Computed values

Ti-doped zinc-blende ZnO (2.08% of cation sites) with 2.08% compensating cation vacancies, σ = 0, single SQS configuration, Zn₄₆TiO₄₈ | LDA (remark: not checked against measurements) | ΔE relative to wurtzite: 14.9 meV per formula unit
the gas-phase dissociation VCl3(NMe2) → VCl3 + NMe2 | B2GP-PLYP-D3(BJ)//ωB97X-D3(BJ) (remark: not checked against measurements; spin-contaminated) | bond cleavage energy at 0 K: 2.28 eV
O diffusion along the Σ13 (510)[001] symmetric tilt grain boundary in bcc Mo | RPBE (remark: the same calculation in r2SCAN missed its lab check) | O_i migration barrier, [001] direction: 0.58 eV | O_i migration barrier, [1-50] direction: 2.23 eV
Al(N(CH₃)₂)2(ads) on IrAl(110) terminated by a mixed Al/Ir layer | r²SCAN+rVV10//rev-vdW-DF2 (remark: the same calculation in rev-vdW-DF2 missed its lab check) | formation energy w.r.t. Al(s) + CH₄(g) + NH₃(g) + H₂(g): 0.76 eV
a-HfO₂ with a surface OH coverage of 6.7 per nm², reaction O-H* + Ru(EtCp)(NC4H4) → O-Ru(EtCp)* + pyrrole (Ru(EtCp)(NC4H4) = (ethylcyclopentadienyl)(pyrrolyl)ruthenium), cell footprint 1.19 nm² | optB88-vdW//r²SCAN+rVV10 (remark: r2SCAN+rVV10 missed its lab check on barriers; one patch of a glass that a learned potential made) | reaction barrier from the adsorbed state: 1.56 eV | transition-state energy relative to the separated reactants: -0.41 eV
clean CoSi₂(111) with the surface stacking sequence Si/Co/Si, surface Si atom (bonded to 3 Co and 2 Si, and to O of the adsorbate; level with the adsorbate-free surface's top heavy atom) beside intact adsorbed COS, surface concentration Γ = 0.91 nm⁻² | r²SCAN+rVV10 (remark: at best metastable, as a reacted form is lower) | min. Si-Co bond distance: 2.22 Å | d_max(Si–Co): 2.32 Å | minimum Si–Si bond length: 2.55 Å | maximum Si–Si bond length: 2.60 Å | bond length between surface Si and adsorbate O: 1.78 Å
InGaZnO₄ (amorphous, low density, 5.53 g/cm³), O atom (bonded to 1 In, 1 Ga and 1 Zn; 3.41 Å from the defect) at an O vacancy (charge 0; the missing O was bonded to 1 In, 1 Ga and 2 Zn; nearest metals In at 1.9 Å, Zn at 2.0 Å, Zn at 2.2 Å, Ga at 2.3 Å and Zn at 3.6 Å) | HSE06 on r²SCAN geometries (remark: such values missed their lab check; a learned potential made the glass) | oxygen-17 quadrupolar coupling C_Q: 5.73 MHz
N on O's site in amorphous In-Ga-Zn oxide (In:Ga:Zn = 1:4:1), at an O site originally bonded to Ga at 1.81 Å, Ga at 1.91 Å, In at 2.12 Å | HISS (remark: a learned potential made the glass; not checked against measurements, and a related check on crystals missed; a single hole may be bound too weakly; one site in one model) | (+/0) thermodynamic transition level below the conduction band edge: 1.45 eV | (0/−) thermodynamic transition level below the conduction band edge: 1.57 eV | (+/0) thermodynamic transition level above the valence band edge: 2.26 eV | (0/−) thermodynamic transition level above the valence band edge: 2.13 eV
[Ru(NH₃)₆]3+ cation in aqueous media, octahedral coordination, spin doublet | B3LYP-D4/C-PCM with 12 explicit outer waters | mean Ru–N(ammine) distance: 2.117 Å | number of H-bonds donated to outer-shell waters: 11 | count of accepted hydrogen bonds from outer-sphere water: 0.00
a free-standing (011) film of 4 cation layers cut from polar orthorhombic (Pca21) ZrO2, polar axis c, with 1 × (OH⁻ added on the positive face and H⁺ added on the negative face) per 38 Å² cell | r²SCAN+rVV10 (remark: not checked against measurements) | polar displacement in the middle of the film as a fraction of the bulk value, along the bulk displacement direction: 96 % | magnitude of the in-plane relative cation–anion displacement in the middle of the slab: 0.231 Å | mid-slab polar offset of cations from anions in the direction of the positive surface: 0.163 Å
gaseous In(NCO)3⁻, doublet, anion of: tris(isocyanato)indium | ωB97X-D3(BJ) | In Hirshfeld charge: 0.55 e | Hirshfeld charge on each isocyanato ligand: -0.52 e | In Hirshfeld spin population: 0.72 | Hirshfeld spin population on each isocyanato ligand: 0.09
polar Pca2₁ phase of ZrO₂ with 6.25 cat.% Ti, coherent with the (111) plane of the polar phase at +3% biaxial strain, in its own most stable orientation, one SQS supercell (Zr₃₀Ti₂O₆₄) | r²SCAN+rVV10 (remark: not checked against measurements; the best-oriented polar phase is strongly distorted) | theoretical band gap E_g (counting any defect levels): 3.50 eV
C₂H₄* → CH₂CH* + H* on Rh(111) already carrying 4.0 × 10¹⁴ CH/cm², 1.01 nm² of surface per periodic cell | optB88-vdW//rev-vdW-DF2 (remark: not checked against measurements) | reaction energy at infinite separation of the adsorbed species: 0.01 eV
gaseous Sn(NH2)2, name: diamidotin | r²SCAN-D4//ωB97X-D3(BJ) (remark: not checked against measurements) | IP_vert: 8.51 eV | IP_ad: 8.31 eV | adiabatic electron affinity: 0.19 eV | VDE (anion): 0.63 eV
clean (0001) surface of ruthenium, reaction Hf(MeCp)2Me(OMe) → Hf(MeCp)2(OMe)* + Me* (Hf(MeCp)2Me(OMe) = methoxo(methyl)bis(methylcyclopentadienyl)hafnium) at a full inhibitor layer of bis(dimethylamino)dimethylsilane (bound by SiMe2(NMe2)2 → SiC6H17N2* + ½ H2; 1.9 per nm²), cell footprint 1.57 nm² | optB88-vdW//r²SCAN+rVV10 (remark: not checked against measurements; a product has no bond to the surface, and might desorb; the inhibitors move aside, over an unknown barrier) | ΔE, separated reactants → adsorbed products: 0.20 eV
gas-phase dissociative electron attachment e⁻ + WMe6 → WMe5 + CH3⁻ | PBE0-D3(BJ)//ωB97X-D3(BJ) (remark: not checked against measurements) | thermodynamic threshold energy at 0 K: 1.51 eV
gaseous CoC4O4 in the saturated vapor over solid Co2(CO)8, molecular crystal, space group P21/m, Z = 4 in the primitive cell | r²SCAN-D4//rev-vdW-DF2 (remark: the same calculation in rev-vdW-DF2 missed its lab check on differences between like compounds; melting and decomposition are ignored; this method overstates metal-organics' vapor pressures, on average over tenfold) | mole fraction x at the 1 Torr vapor-pressure temperature: 1.1e-07
metathesis reaction Ga(C₂H₅)₃ + AlH₃ → GaH(C₂H₅)₂ + AlH₂(C₂H₅) in the gas phase | r²SCAN-D4//ωB97X-D3(BJ) (remark: not checked against measurements) | ΔH of reaction at 298 K: -10.6 kJ mol⁻¹
hydrogen interstitial defect in amorphous In-Ga-Zn oxide of metal composition In:Ga:Zn = 3:2:1, structure 1, 174 atoms per cell, E_F = E_C, μ = ½E(H₂) | HSE06 (relaxed in HSE06) (remark: a learned potential made the glass; not checked against measurements) | site-minimum formation energy, charge +1: -1.05 eV | formation energy at the most stable site in charge state -1 (hydride only at charge -1): 0.65 eV
OsAl (Pm-3m), Cl on Os's site | RPBE (remark: not checked against measurements) | formation energy above that of the most favorable Cl site, at the Os-rich extreme where the formation energy of a native defect falls to zero: 0.00 eV | formation energy above that of the most favorable Cl site, at the Al-rich extreme where the formation energy of a native defect falls to zero: 0.00 eV | formation energy relative to the most stable Cl site, at the midpoint of the chemical potential range: 0.00 eV
intermediate in the gas-phase formation of InHCl₂ and Al(CH₃)₂Cl from InCl₃ and AlH(CH₃)₂ via ligand exchange, singlet, both breaking and forming bonds present | ωB97X-D3(BJ) | molar entropy at 298 K and 1 bar referenced to the isolated reactants: -162.8 J/(mol K) | d(In–Al) of the additional bond between the reactants: 2.95 Å | Mayer bond order of the extra indium–aluminum bond connecting the two reactant fragments: 0.17 | sum of Hirshfeld atomic charges Σq over the fragment from reactant 1: -0.05 e
CaF₂ (Fm-3m), yttrium-on-calcium substitution (Y_Ca) | HSE06 (remark: a further charge may be stable; this method missed its lab check) | maximum stable charge state: 1 e | lowest stable defect charge state: 0.00 e
gaseous V(NMe2)3, name: tris(dimethylamido)vanadium | binary-encounter-Bethe (BEB) theory on Hartree-Fock orbitals with an ωB97M-V threshold (remark: not checked against measurements; Hartree-Fock's electronic state may differ from DFT's) | k_iz (Maxwellian, T_e = 2 eV): 1.1e-15 m³/s | k_iz (Maxwellian, T_e = 3 eV): 6.5e-15 m³/s | k_iz (Maxwellian, T_e = 5 eV): 3.7e-14 m³/s | k_iz (Maxwellian, T_e = 10 eV): 1.8e-13 m³/s
gas-phase reaction VCp2 + H2O → VCp(OH) + CpH | ωB97M-V//PBE0-D3(BJ) (remark: not checked against measurements; the saddle lies below the separated products; the barrier from the reactants' complex may be much higher) | one-step enthalpic barrier at 298 K, measured from the isolated reactants: 111.9 kJ mol⁻¹ | single-step Gibbs energy of the transition state relative to separated reactants at 298 K and 1 bar: 147 kJ mol⁻¹ | single-step Gibbs energy of the transition state relative to separated reactants at 500 K and 1 bar: 172 kJ mol⁻¹ | single-step Gibbs energy of the transition state relative to separated reactants at 700 K and 1 bar: 197 kJ mol⁻¹